DFT results

When an O vacancy near the interface of amorphous HfO2 on amorphous Al2O3 (5.0 Å into the amorphous Al2O3 from interface 1) is calculated with HSE06 (remark: one site in one model; the defect moves or rebonds away from this site; an unsure charge correction; a lower structure may be missing; this method missed its lab check), the transition level above valence band of amorphous HfO2 (+2/0) is 3.95 eV.

We ran RPBE//rev-vdW-DF2 on AlI adsorbed on Al-terminated D023-ZrAl3(110) (remark: the same calculation in rev-vdW-DF2 missed its lab check on binding energies) and found that its harmonic free energy of adsorption at 10 Pa (200 °C) is -0.47 eV, its harmonic free energy of adsorption at 10 Pa (300 °C) is -0.23 eV and its harmonic free energy of adsorption at 10 Pa (400 °C) is 0.01 eV.

When a substitutional Zr impurity in diamond (C) (ground-state structure at each charge state q) is calculated with DD-r²SCAN, the transition level above valence band (0/-1) is 4.97 eV, the pressure coefficient of the transition level's height above the valence band (0/-1) is 3 meV/GPa and the pressure coefficient of the transition level's depth below the conduction band (0/-1) is 2 meV/GPa.

When a surface N atom (bonded to 2 H and Si, and to Zr of the adsorbate; 0.4 Å below the adsorbate-free surface's top heavy atom) beside the adsorbed product of the step N-H* + Zr(NMe2)4 → N-Zr(NMe2)3* + HNMe2 on (101) surface of α-cristobalite SiO2 with NH2 at a coverage of 4.9 nm⁻² (surface concentration Γ = 0.61 nm⁻²) is calculated with r²SCAN on r²SCAN+rVV10 geometries (remark: one of several forms of this termination; the surface is metastable, as it has a lower form; the product may have lower forms), the Bader charge of N (ground state) is -1.65 e and the Bader charge of N (with the core hole, counting its charge) is -1.46 e.

When the band of the antisymmetric Hf-O stretch of OH bonded to two Hf (mixed with the bend of OH bonded to two Hf; one mode per cell) at the reacting site after the step O-H* + (O)2HfCl2* → (O)3HfCl* + HCl (earlier: HfCl4 binds at O-H and loses Cl as HCl, then the grafted group loses Cl as HCl to another O-H; one surface proton had also moved) on hydroxylated monoclinic HfO2(001), with 7.6 bridging OH per nm² (1.1 nm² cell) is calculated with r²SCAN+rVV10 (remark: not checked against measurements; the product may have lower forms; less sure, as it couples to atoms that were held), the infrared intensity (per cell, field normal to the surface) is 6.3 km/mol.

When an H atom (neighbours In at 1.95 Å (which has 5 O), In at 2.05 Å (5 O), In at 2.19 Å (5 O); nearest O at 2.69 and 2.87 Å) at an O vacancy holding one H (charge +1; as H on metal; the missing O was bonded to 4 In; nearest metals In at 2.0 Å, In at 2.0 Å, In at 2.3 Å, In at 3.6 Å and In at 3.6 Å) in amorphous multicomponent oxide with In, Ga and Zn cations in a mole ratio of 5:1:3 is calculated with LAK on r²SCAN geometries (remark: such values missed their lab check, which had only other elements; a learned potential made the glass; the sign means little, as η is near 1), the quadrupole coupling C_Q of ²H is -0.034 MHz and the field-gradient asymmetry η is 0.98.

When Ag migration by the vacancy mechanism in RhSi (space group Pnma) (on Si's site, paired with a vacancy of Si, axes b < a < c) is calculated with r2SCAN (remark: not checked against measurements), the solute-vacancy binding energy (positive if they attract) is 0.54 eV.

When initially unpassivated ruthenium (10-10) surface with sulfur adsorbed to an areal density of 6.5 atoms/nm² (surface unit cell of 0.92 nm²) is calculated with rev-vdW-DF2//r²SCAN+rVV10 (remark: r2SCAN+rVV10 missed its lab check on level shifts; r2SCAN+rVV10's magnetism here may be an artefact), the work function is 5.18 eV and the change in work function from the unmodified surface is 0.17 eV.

We ran r²SCAN+rVV10 with HSE06 band edges on Pb on Sb's site in orthorhombic Sb2Se3 (space group Pnma) (on the 4c site with 6 Se neighbours at a mean 2.95 Å) (remark: spin-orbit coupling matters here, and is left out; this method missed its lab check) and found that its transition level above valence band (+1/-1) is 0.25 eV and its transition level below conduction band (+1/-1) is 1.17 eV.

When oxygen trapped by the tantalum vacancy in tetragonal TiTaN2 (space group I41/amd, tetragonal) (O next to 1 Ti and 2 Ta and 3 N, one Ti atom moved from its own site to a site of Ta, including the vacancy's formation, O taken from H2O with release of H2, removed Ta referred to the pure element) is calculated with r²SCAN+rVV10 on rescaled r²SCAN geometries (remark: not checked against measurements; the real crystal is probably full of vacancies, unlike this ideal one), the solution energy (without zero-point energy) is 1.73 eV and the solution energy (with zero-point energy from r2SCAN) is 1.54 eV.

When the reaction Pt(CH2CHCH2)2* → Pt(CH2CHCH2)* + CH2CHCH2* on Si-terminated PtSi(011) (axes b < a < c) precovered with 3.8 CH3 per nm² (1.58 nm² surface supercell) is calculated with harmonic transition-state theory on RPBE//rev-vdW-DF2 (remark: the layer rearranges into a higher form than its reference, and a lower one may exist; only an estimate, as no saddle converged; may be too fast, as any rise to the separated fragments isn't counted), the log10 of the forward rate constant in s⁻¹ (200 °C) is 10.3, the log10 of the forward rate constant in s⁻¹ (300 °C) is 10.8, the log10 of the forward rate constant in s⁻¹ (400 °C) is 11.3 and the log10 of the reaction probability per collision from the gas (300 °C, if the layer doesn't block it) is -5.8.

When bilayer CaBr2 in the CdI2 structure, parallel, AbC BcA stacked (site order: bottom to top, uppercase = anion) is calculated with rev-vdW-DF2 (remark: not checked against measurements), the valence band maximum relative to the vacuum above is -7.572 eV and the conduction band minimum relative to the vacuum above is -2.922 eV.

We ran rev-vdW-DF2 on the reaction MoO2(acac)2* → MoO(acac)2* + O* on Mo(110) precovered with 4.6 O per nm² (1.75 nm² cell, acac: acetylacetonate) (remark: this method missed its lab check on clean surfaces' barriers; the barrier may be too high, as the path starts above the reactants' lowest state; the saddle has no imaginary mode on a rigid slab; it binds differently on the clean surface) and found that its energy of the transition state less that on the clean surface, both relative to the gas is 0.87 eV.

When Ag (space group Fm-3m) (in tension along [100], other stresses relaxed) is calculated with r2SCAN, the distance between the Ag-Ag neighbours that the load stretches most (at 0% tensile strain) is 2.903 Å, the distance between the Ag-Ag neighbours that the load stretches most (at 1% tensile strain) is 2.912 Å, the distance between the Ag-Ag neighbours that the load stretches most (at 2.5% tensile strain) is 2.925 Å, the distance between the Ag-Ag neighbours that the load stretches most (at 5% tensile strain) is 2.950 Å, the distance between the Ag-Ag neighbours that the load stretches most (at 7.5% tensile strain) is 2.977 Å and the distance between the Ag-Ag neighbours that the load stretches most (at 10% tensile strain) is 3.006 Å.

We ran B3LYP-D4/C-PCM on the intermediate in the aqueous cleavage of the B-O bond of BF2-OSi(OH)3 (a cluster model of borosilicate glass) by F⁻ with NH4⁺ (3 further explicit waters, etchant at 1 mol/L, its parts already together, associative path; at this point: adduct) and found that its B-O distance (bond to the leaving group) is 1.447 Å.

When Pt on Si's site next to Zn on Si's site in diamond cubic Si (space group Fd-3m) (charge -1, spin 1/2, about Cs symmetry, nucleus: Pt with 3 Si at 2.32 to 2.34 Å and 1 Zn at 2.54 Å, part of the defect and with the most spin) is calculated with r²SCAN on HSE06 geometries (remark: sensitive to the k-mesh), the net spin on the atom (in its Voronoi cell) is 0.209 electrons.

When the reaction P-O + CH3OH → P-OCH3 + H-O of one molecule with one P-O bond in amorphous Si28B6P4O75 (BPSG, 3 B : 2 P : 14 Si) (P–O scission at a site chosen as representative, 1.57 Å bond, target P bound to 4 O, leaving-group O shared by 1 P and 1 Si with a bridging angle of 123°) is calculated with transition-state theory on r²SCAN+rVV10 (remark: not checked against measurements; the glass is a bond-switching model; no tunnelling or back reaction), the log10 of the prefactor in s⁻¹ (including the zero-point term, 25 °C) is 13.7, the log10 of the prefactor in s⁻¹ (including the zero-point term, 400 °C) is 12.9 and the log10 of the prefactor in s⁻¹ (including the zero-point term, 900 °C) is 12.6.

We ran r2SCAN on ordered S-for-Ge substitution (1 per 16 Ge sites) in Ge (space group Fd-3m, cubic) (neutral Ge15S supercell, space group F-43m, (111)[11-2] shear, all other stress components relaxed) and found that its volume change (at 21% shear strain) is -1.8 %, its volume change (at 24.5% shear strain) is -2.2 %, its volume change (at 26.2% shear strain) is -2.5 %, its volume change (at 28% shear strain) is -2.7 %, its volume change (at 29.8% shear strain) is -3.1 % and its volume change (at 31.5% shear strain) is -3.5 %.

We ran rev-vdW-DF2 on Cu(hfac)2 adsorbed on Al/Cu-terminated η2-CuAl(001) (axes b < c < a) (hfac: hexafluoroacetylacetonate) and found that its shortest bond from adsorbate Cu to surface Cu is 2.44 Å, its shortest bond from adsorbate Cu to surface Al is 2.48 Å, its shortest bond from adsorbate O to surface Al is 1.78 Å, its shortest bond from adsorbate C to surface Al is 2.15 Å, its longest Cu-O bond length within the adsorbate is 2.11 Å and its longest O-C bond length within the adsorbate is 1.41 Å.

When a Cl atom (bonded to Ga of the surface; accepting an H bond from O) of reacted SiMe3Cl (split into C3H10OSi (with OH from the slab, with no bond to the surface) and Cl (on Ga)) on GaN(10-10) fully covered with Ga-OH and N-H groups (one OH per top Ga, one H per top N) (surface concentration Γ = 1.01 nm⁻²) is calculated with HSE06 ΔSCF on r²SCAN+rVV10 geometries (remark: its lab check passed, but had no case like this; other products may be lower), the core-level Cl 2p3/2 binding energy (from the vacuum level of the adsorbate-free surface, calibrated to one measured line) is 203.94 eV.

We ran PBEsol ΔSCF on r²SCAN+rVV10 geometries on a C atom (in a molecule with no bond to the surface; bonded to 3 H and C) of intact adsorbed BuPO3H2 on hydroxylated α-Al2O3(0001) surface with 15.3 bridging OH groups per nm² (surface concentration Γ = 0.73 nm⁻²) (remark: its lab check passed, but had no case like this) and found that its core-level C 1s binding energy (from the vacuum level of the adsorbate-free surface, calibrated to one measured line) is 289.81 eV.

We ran harmonic transition-state theory on RPBE//rev-vdW-DF2 on scission of Si3H8* into SiH3SiH2* and SiH3* on Si-terminated MoSi2 (112) in its tetragonal form, precovered with 8.1 Cl atoms per nm² (1.24 nm² surface supercell) (remark: the surface itself rearranges; the layer rearranges into a higher form than its reference, and a lower one may exist; the layer has a lower arrangement that the search missed; may include a further rebuilding of the surface; DFT didn't follow the whole path) and found that its log10 of the backward rate constant in s⁻¹ (300 °C, per site at unit coverages) is -5.4.

When an O atom (neighbours Ga at 2.01 Å (which has 5 O), In at 2.16 Å (5 O), In at 2.24 Å (4 O), In at 2.34 Å (6 O); 2.62 Å from the defect) at an O vacancy (charge +2; the missing O was bonded to 2 In and 1 Ga; nearest metals In at 2.3 Å, In at 2.4 Å, Ga at 3.3 Å, In at 3.4 Å and In at 3.6 Å) in amorphous ternary oxide containing indium and gallium in a mole ratio of 1 to 1 is calculated with r²SCAN ΔSCF (remark: not checked against measurements; a learned potential made the glass; without the cell's charged background, about 0.2 eV higher per unit of positive charge), the core-level O 1s binding-energy shift (relative to its element's mean in the defect-free film) is 0.82 eV.

We ran ωB97M-V/SMD//B3LYP-D4 on the fourth intermediate in the aqueous cleavage of the Si-Si bond of SiH(NH2)2-SiH3 (a cluster model of silicon-rich nitride) by water (3 further explicit waters, in pure water, associative path; at this point: with the bond broken and a new group on the center) and found that its intrinsic atomic orbital charge on the central Si is 1.58 e and its intrinsic atomic orbital charge on the leaving Si is -0.29 e.